Calculated properties

1. MgI2 (P3m1): optB86b-vdW mean electron mass 0.54 electron masses
2. rhombohedral Ag3Rb2CsAsP (R3m, #160): DFT (LDA) mean electron mass 0.25 electron masses
3. Hf2Pt2AlSb (I-42d): DFT (PBEsol) mean electron mass 0.73 electron masses
4. monoclinic ordered WSe0.5Te1.5 (P2/m, #10): r2SCAN+rVV10 mean electron mass 0.48 electron masses
5. monoclinic Mo3S3SeTe2 (Cm, #8), 2D sheet, 2-layer stack: HSE12s (remark: doubtful) mean electron mass 0.68 electron masses
6. CaVAs2O8 (C2/m): DFT (r2SCAN) mean electron mass 2.62 electron masses
7. tetragonal RaLi2GeSe4 (I-42m, #121): DFT (r2SCAN) mean electron mass 0.42 electron masses
8. monoclinic Al2Ga3As3Sb2 (Cm, #8): DFT (r2SCAN) (remark: doubtful) mean electron mass 0.08 electron masses
9. monoclinic B8As3P5 (Cm, #8): MS1 mean electron mass 0.30 electron masses
10. tetragonal BiMgBaF (P4/nmm, #129): r2SCAN+D3(BJ)-ATM mean electron mass 0.34 electron masses
11. tetragonal OsBeSi (I4mm, #107): PBEsol+SOC mean electron mass 0.53 electron masses
12. tetragonal PdCs2H4 (P4_2/mnm, #136): hybrid DFT (HSE06) mean electron mass 1.13 electron masses
13. tetragonal Y2O2BrI (P4mm, #99): r2SCAN+D3(BJ)-ATM mean electron mass 1.79 electron masses
14. Cu4C4N4TeSeS2 (Cm): DFT (PBEsol) mean electron mass 0.64 electron masses
15. tetragonal HfBa2Se4 (I4/mmm, #139): r2SCAN+D3(BJ) mean electron mass 0.23 electron masses
16. BaSrTl4S4 (P2/m): rev-vdW-DF2 mean electron mass 0.31 electron masses